Simulation summary

1. LaLi₃PAs (P3m1): LDA hole effective mass (harmonic mean over directions) 0.458 m_e
2. Cu₃Ba₂O₄Cl₂ (I4/mmm), +0.75% shear strain between [001] and [100]: LDA average nearest-neighbour interatomic distance 2.255 Å, shortest O–neighbor distance in the first coordination shell 1.868 Å, maximum first-shell bond length around oxygen 1.913 Å